First-principles data

[r2SCAN meta-GGA] a-InGaZnO4 model prepared by cooling at 270 K/ps, O atom (bonded to 2 In and 2 Zn; 2.86 Å from the defect) at an O vacancy holding two H (charge 0; as two H on metals; the missing O was bonded to 2 Ga and 1 Zn; nearest metals Zn at 1.8 Å, Ga at 2.0 Å, Ga at 2.2 Å, In at 3.6 Å and Zn at 3.7 Å) (remark: such values missed their lab check; a learned potential made the glass; includes a lasting rearrangement of the glass): ¹⁷O quadrupole coupling C_Q (eQV_zz/h) = -2.83 MHz, EFG tensor asymmetry = 0.77